| Crystal | Space group | Theory | Remark | Mixing energy relative to Cs2AgInCl6 and K2AgInCl6 in the Fm-3m structure [meV per atom] |
|---|---|---|---|---|
| CsKAgInCl6 | F-43m | GGA-PBEsol | doubtful: the cell and its end members may not have kept one structure | 0.809 |